DFT results

Task: estimate the r²SCAN result for BaLa₂MnTeS₄ (I4/mcm).
Answer: K0 52 GPa

Q: What does r²SCAN give for the scandium magnesium nitride Sc₂Mg₄N (P3̄m1) (spin-orbit: if heavy)?
A: The r2SCAN resistivity of a square wire of width 8 nm at 300 K, including any spin-orbit correction is 21.5 μΩ-cm and the ρph(300 K) × density is 35.6 μΩ cm g/cm³.